First-principles data

We ran r²SCAN on the (20-1) surface of Sr2Bi2O2Se3 in C2/m (ending in Se over Bi) and found that its mean in-plane tensile surface stress is -0.1 N/m.

When the (1-10) surface of BaCu2SnSeS3 in P1 (top layer Cu, then SeS, from the bulk band edges) is calculated with r²SCAN+rVV10, the E_vac − E_VBM is 5.22 eV.